amorphous InGaZnO_x (In/Ga/Zn molar ratio 2/1/1), 18 Zn atoms, undefected host, quenched structure no. 1 by r2SCAN meta-GGA (remark: not checked against measurements; a learned potential made the glass) => σ of the initial-state Zn 1s CLS over atoms 0.29 eV, lowest Zn 1s core-electron binding energy (CEBE) shift from the site average in the initial-state picture -0.49 eV, initial-state EB,max − ⟨EB⟩ for the Zn 1s level of these atoms 0.47 eV
low-density amorphous structure of InGaZnO4 at 5.24 grams per cubic centimetre, 24 Zn atoms, undefected host, quenched structure no. 3 by r2SCAN meta-GGA (remark: not checked against measurements; a learned potential made the glass) => σ of the initial-state Zn 1s CLS over atoms 0.36 eV, lowest Zn 1s core-electron binding energy (CEBE) shift from the site average in the initial-state picture -0.87 eV, initial-state EB,max − ⟨EB⟩ for the Zn 1s level of these atoms 0.80 eV
amorphous InGaZnO_x (In/Ga/Zn molar ratio 2/2/1), 14 Zn atoms, undefected host, quenched structure no. 7 by r2SCAN meta-GGA (remark: not checked against measurements; a learned potential made the glass) => σ of the initial-state Zn 1s CLS over atoms 0.28 eV, lowest Zn 1s core-electron binding energy (CEBE) shift from the site average in the initial-state picture -0.47 eV, initial-state EB,max − ⟨EB⟩ for the Zn 1s level of these atoms 0.47 eV
amorphous In-Ga-Zn oxide (In:Ga:Zn = 1:1:2), 36 Zn atoms, defect-free, quenched sample 5 by r2SCAN meta-GGA (remark: not checked against measurements; a learned potential made the glass) => σ of the initial-state Zn 1s CLS over atoms 0.31 eV, lowest Zn 1s core-electron binding energy (CEBE) shift from the site average in the initial-state picture -0.59 eV, initial-state EB,max − ⟨EB⟩ for the Zn 1s level of these atoms 0.72 eV
amorphous InGaZnO_x (In/Ga/Zn molar ratio 1/3/6), 42 Zn atoms, undefected host, quenched structure no. 2 by r2SCAN meta-GGA (remark: not checked against measurements; a learned potential made the glass) => σ of the initial-state Zn 1s CLS over atoms 0.35 eV, lowest Zn 1s core-electron binding energy (CEBE) shift from the site average in the initial-state picture -0.91 eV, initial-state EB,max − ⟨EB⟩ for the Zn 1s level of these atoms 0.66 eV
amorphous InGaZnO_x (In/Ga/Zn molar ratio 2/1/2), 28 Zn atoms, undefected host, quenched structure no. 1 by r2SCAN meta-GGA (remark: not checked against measurements; a learned potential made the glass) => σ of the initial-state Zn 1s CLS over atoms 0.19 eV, lowest Zn 1s core-electron binding energy (CEBE) shift from the site average in the initial-state picture -0.36 eV, initial-state EB,max − ⟨EB⟩ for the Zn 1s level of these atoms 0.32 eV
amorphous In-Zn oxide (In:Zn = 1:2), 48 Zn atoms, defect-free, quenched sample 1 by r2SCAN meta-GGA (remark: not checked against measurements; a learned potential made the glass) => σ of the initial-state Zn 1s CLS over atoms 0.26 eV, lowest Zn 1s core-electron binding energy (CEBE) shift from the site average in the initial-state picture -0.70 eV, initial-state EB,max − ⟨EB⟩ for the Zn 1s level of these atoms 0.69 eV
amorphous indium zinc oxide with an atomic In:Zn ratio of 2:1, 24 Zn atoms, undefected host, quenched structure no. 1 by r2SCAN meta-GGA (remark: not checked against measurements; a learned potential made the glass) => σ of the initial-state Zn 1s CLS over atoms 0.28 eV, lowest Zn 1s core-electron binding energy (CEBE) shift from the site average in the initial-state picture -0.62 eV, initial-state EB,max − ⟨EB⟩ for the Zn 1s level of these atoms 0.55 eV